Computed values

MnSbO$_{4}$ [Cmmm] was studied in r2SCAN+U+rVV10, where its shortest Mn–O distance equals 1.94 Å and its shortest Sb–O distance equals 1.98 Å.

AcPdIrO$_{6}$ [P$\bar{3}$1c] was studied in r2SCAN, where its shortest Ir–O distance equals 1.96 Å, its shortest Pd–O distance equals 2.00 Å and its shortest Ac–O distance equals 2.52 Å.